DFT results

single gas-phase pair of neutral Cl and Y atoms, lowest-energy state found, separate α and β spatial orbitals by scalar-relativistic r²SCAN => net number of unpaired spins (0.5 Å apart) 0.00, net number of unpaired spins (0.6 Å apart) 0.00, net number of unpaired spins (0.7 Å apart) 0.00, net number of unpaired spins (0.8 Å apart) 0.00, net number of unpaired spins (0.9 Å apart) 0.00, net number of unpaired spins (1 Å apart) 4
gas-phase reaction Ti(NEtMe)4 + H2 → TiH(NEtMe)3 + HNEtMe by PBE0-D3(BJ) => magnitude of the transition state's imaginary frequency 1147 cm-1, H-H distance in the transition state (breaking bond) 1.050 Å, Ti-N distance in the transition state (breaking bond) 2.106 Å, N-H distance in the transition state (forming bond) 1.286 Å, Ti-H distance in the transition state (forming bond) 2.062 Å
silicon (100) surface in the 2×1 reconstruction with one fluorine atom bonded to each dimer atom, surface F atom (bonded to Si; 0.5 Å below the adsorbate-free surface's top heavy atom) beside intact adsorbed MoO2Cl2, adsorbate coverage of 0.85 per nm² by r²SCAN ΔSCF on r²SCAN+rVV10 geometries (remark: its lab check passed, but had no case like this; a bond of the surface opens) => core-level F 1s binding energy (from the vacuum level of the adsorbate-free surface, calibrated to one measured line) 692.16 eV
dissociative electron ionisation of an isolated SiH2Cl2 molecule into SiHCl2⁺, atomic hydrogen and 2 outgoing electrons by PBE0-D3(BJ)//ωB97X-D3(BJ) (remark: not checked against measurements) => thermochemical threshold energy at 0 K 11.57 eV
missing Si atom close to the SiO2/Si(110) heterointerface, 4.7 Å into Si from interface 1, 4-fold Si-coordinated site by DFT (r2SCAN) (remark: one site in one model; shallow levels aren't counted) => stable charge with the Fermi level at the VBM of Si 0.00 e, stable charge with the Fermi level at the CBM of Si -1 e
the reaction Al(N(CH3)2)3Cl* → Al(N(CH3)2)2Cl* + N(CH3)2* on Al-terminated RuAl(100) by optB88-vdW//rev-vdW-DF2 (remark: the same calculation in rev-vdW-DF2 missed its lab check) => activation barrier from the adsorbed reactant 0.62 eV
RuO4 adsorbed on diamond(100)-(2×1), with one H on each dimer atom, coverage 0.99 per nm², intact by r²SCAN+rVV10 (remark: the gap nearly closes, so it's sensitive to the cell and method) => net Bader charge on the adsorbate -0.22 e, vacuum level shift on adsorption 0.91 eV
the gas-phase ligand exchange SiCl(CH3)3 + BH3 → SiHCl(CH3)2 + BH2CH3 by ωB97X-D3(BJ) => Si-H distance (new bond in the first product) 1.48 Å, Si-H Mayer bond order (new bond in the first product) 0.95, Hirshfeld charge on the Si in the first product 0.37 e, B-C distance (new bond in the second product) 1.56 Å, B-C Mayer bond order (new bond in the second product) 1.16, Hirshfeld charge on the B in the second product 0.18 e
SiH2N(C(CH3)(NCH(CH3)2))(CH(CH3)2) adsorbed on Si-terminated CoSi2(111) by rev-vdW-DF2 => longest Si-H bond length within the adsorbate 1.51 Å
otherwise H-passivated Si(110) surface, reaction Si2H6(g) → Si2H5* + H* (dissociative adsorption; Si2H5 goes to the Ge atom and H to the Si atom) at two bonded surface atoms (bare Si and bare Ge), A = 1.25 nm² per surface cell by transition-state theory on RPBE//r²SCAN+rVV10 (remark: r2SCAN+rVV10 missed its lab check on barriers) => log10 of the rate of crossing the barrier in s⁻¹ (from the gas at 1 Torr, per free site, 400 °C) -3.6, log10 of the rate of crossing the barrier in s⁻¹ (from the gas at 1 Torr, per free site, 600 °C) -2.4, log10 of the rate of crossing the barrier in s⁻¹ (from the gas at 1 Torr, per free site, 800 °C) -1.6, log10 of the rate of crossing the barrier in s⁻¹ (from the gas at 1 Torr, per free site, 1000 °C) -1.0
amorphous 10:1:1 indium-gallium-zinc oxide, O atom (neighbours Zn at 1.98 Å (which has 4 O), Zn at 1.99 Å (5 O), In at 2.13 Å (5 O), In at 2.14 Å (5 O)), quenched structure 4, no defects, broadening of 1 eV, energy axis shifted so the ZnO peak matches experiment by r²SCAN with a full core hole (remark: such values missed their lab check; a learned potential made the glass) => onset of the O K-edge absorption (where the cross-section reaches 0.25 Mb) 531.68 eV, centroid of the O K-edge absorption (over 528 to 548 eV) 538.81 eV, peak energy of the O K-edge absorption (1st of 4 peaks) 534.6 eV, peak energy of the O K-edge absorption (2nd of 4 peaks) 538.8 eV, peak energy of the O K-edge absorption (3rd of 4 peaks) 541.2 eV, peak energy of the O K-edge absorption (4th of 4 peaks) 543.3 eV
Cu in place of one W atom in the top plane of the W(100) surface by RPBE on rescaled rev-vdW-DF2 geometries (remark: the same calculation in rev-vdW-DF2 missed its lab check on pure metals; a whole plane shifted sideways, so it may depend on the slab's size) => substitution energy (Cu taken from solid Cu, W returned to solid W) -0.50 eV, segregation energy (from the like site 4.6 Å deep, negative if this site is favored) -2.13 eV
gas-phase dissociative ionization e⁻ + ZnCl2(NCMe) → ZnCl(NCMe) + Cl⁺ + 2 e⁻, NCMe: acetonitrile by ωB97M-V//ωB97X-D3(BJ) (remark: not checked against measurements) => thermochemical threshold energy at 0 K 17.59 eV
amorphous In-Ga-Zn oxide (In:Ga:Zn = 1:1:2), O atom (bonded to 1 In, 1 Ga and 1 Zn; 3.07 Å from the defect) at an O vacancy holding two H (charge +2; as one H on metal and a hydroxyl; the missing O was bonded to 3 In and 1 Zn; nearest metals Zn at 1.9 Å, In at 2.0 Å, In at 2.3 Å, In at 2.9 Å and Zn at 3.7 Å) by HSE06 on r²SCAN geometries (remark: such values missed their lab check; a learned potential made the glass) => quadrupole coupling C_Q of ¹⁷O 6.14 MHz
MgO [Fm-3m], B on Mg's site next to interstitial H, charge 0, C3v symmetry, atom: the defect's B, with 1 H, 3 O and 3 Mg as neighbours by DFT (r2SCAN) => on-site force constant (stiffest axis, with all other atoms held) 50.7 eV/Å², on-site force constant (middle axis, with all other atoms held) 17.5 eV/Å², on-site force constant (softest axis, with all other atoms held) 17.4 eV/Å²
am-InGaZnO4, O atom (bonded to 1 Ga and 3 Zn; 3.30 Å from the defect) at an O vacancy (charge 0; the missing O was bonded to 1 Ga and 2 Zn; nearest metals Ga at 1.5 Å, Zn at 1.5 Å, Zn at 2.2 Å, Ga at 3.2 Å and Ga at 3.6 Å) by HSE06 on r²SCAN geometries (remark: such values missed their lab check; a learned potential made the glass) => quadrupole coupling C_Q of ¹⁷O -3.34 MHz
CH3C(CH2)CH3 surface species on an MoSi2(112) slab (tetragonal, Si-terminated) by optB88-vdW//rev-vdW-DF2 (remark: the same calculation in rev-vdW-DF2 missed its lab check) => adsorption energy (negative if bound) -1.19 eV, formation energy (against CH4(g) and H2(g)) 2.07 eV
5-layer stack of MoS2 in AbA CaC BcB CaC AcA stacking, anion positions in capital letters, lowest atomic plane first by rev-vdW-DF2 (remark: not checked against measurements) => spacing between the facing atomic planes of layers 1 and 2 (from the bottom) 3.018 Å, spacing between the facing atomic planes of layers 2 and 3 (from the bottom) 3.018 Å, spacing between the facing atomic planes of layers 3 and 4 (from the bottom) 3.017 Å, spacing between the facing atomic planes of layers 4 and 5 (from the bottom) 3.041 Å
TiH(N(CH3)2)2Cl adsorbed on Al-terminated γ-TiAl(110) by rev-vdW-DF2 => net Bader charge on the adsorbate -1.53 e, work function change on adsorption (one adsorbate per 1.37 nm²) -0.52 eV, highest harmonic wavenumber of the adsorbate 3008 cm-1
Fd-3m Si_(1−x)Sn_x with x = 0.463% (2.3×10²⁰ substitutional Sn atoms per cm³), periodic charge-neutral doping, pristine r2SCAN lattice constants, SOC not included by TASK on r²SCAN geometries (remark: not checked against measurements) => band velocity relative to the undoped band's (corrected for the array's band folding, conduction band, at the level that one electron per dopant would reach) 1, spectral weight kept by the unfolded band (conduction band, at the level that one electron per dopant would reach) 99 %, share of the band on Sn (conduction band, at the level that one electron per dopant would reach) 0.7 %, share of the band on the replaced atom before doping (conduction band, at the level that one electron per dopant would reach) 0.5 %
bare (0001)-oriented ruthenium surface, ordered monolayer of the thiol C11H22S (R-SH → RS* + ½ H2, R = undec-10-enyl), 5.29 molecules per square nanometre, with 1 in the computational cell by BEEF-vdW on rev-vdW-DF2 geometries (remark: this kind of calculation missed its lab check; such changes were mostly too negative) => change in work function on coating -1.86 eV
reorganized amorphous Al2O3 surface with OH termination after HCl adsorption to a coverage of 7.2 nm⁻², removal of one surface atom as H2O(g), surface area of 1.11 nm² per cell by HSE06//r²SCAN+rVV10 (remark: not checked against measurements; a rebuilt layer, which a real surface needn't reach; an upper bound; one patch of a glass that a learned potential made) => removal energy (at the easiest site found, with any ligands taken from the surface) 0.91 eV
*COH → *CO + *H over Ni(111) by optB88-vdW//rev-vdW-DF2 (remark: not checked against measurements) => reaction energy (each species adsorbed separately) -1.02 eV
C2/m β-Ga2O3 as a free-standing (100) film of 2 cation layers, indices defined for lattice constants 12.2, 3.0, 5.8 Å, nothing adsorbed by r²SCAN+rVV10 (remark: not checked against measurements) => mean bond length of O bound to 3 cations (at the surface) 1.94 Å, mean Bader charge of O bound to 3 cations (at the surface) -1.27 e